We ran r2SCAN+rVV10 with HSE06 band edges on V on Sn's site in Ag2CdSnS4 (space group I-42m) and found that its donor level (1+/0) above Ev is 0.58 eV, its donor ionization energy (1+/0) is 0.73 eV, its acceptor ionization energy (0/1−) is 1.30 eV and its acceptor level (0/1−) below Ec is 0.01 eV.
When monoclinic RhPoAt (space group C2/m, #12) is calculated with r2SCAN+rVV10, the exfoliation energy normalised by in-plane area is 20.3 meV Å⁻², the per-atom exfoliation energy is 97 meV/atom and the monolayer ionization potential is 4.82 eV.
We ran r2SCAN on the (0001) surface of hexagonal Pd5Mn (space group P-62m, #189) (3 Pd termination above MnPd2) and found that its E_vac − EF is 5.2 eV.
When interstitial antimony diffusion in zincblende AlAs (charge state -1) is calculated with RPA+ on r2SCAN's orbitals (remark: In r2SCAN a form with the displaced host atom further from the guest, or the host further rearranged, lies up to 0.6 eV below the lowest compact form), the migration barrier in all three dimensions is 0.73 eV.